DFT results

| formula | space group | functional | remark | mixing enthalpy with respect to Cm Si2GeSn and Cm Si2CSn [meV atom⁻¹] |
|---|---|---|---|---|
| Si4GeCSn2 | Cm | PBE | doubtful: it includes the strain energy of another functional's geometry | 6.562 |